MoH2(EtCp)2 adsorbed on Mo(110) precovered with 9.1 NH per nm², in-plane cell area 1.75 nm² by rev-vdW-DF2 (remark: the layer rearranges into a higher form than its reference, and a lower one may exist; an adsorbate's ring lies on the surface, and has nearly left its metal; the layer has a lower arrangement that the search missed) → shortest Mo(adsorbate)–Mo(surface) bond length 2.62 Å, shortest interfacial C–Mo bond, adsorbate C to surface Mo 2.22 Å, shortest interfacial H–Mo bond, adsorbate H to surface Mo 1.96 Å, longest C–C bond in the adsorbed species 1.53 Å, maximum Mo–C bond distance in the adsorbate 2.39 Å, maximum Mo–H bond distance in the adsorbate 1.90 Å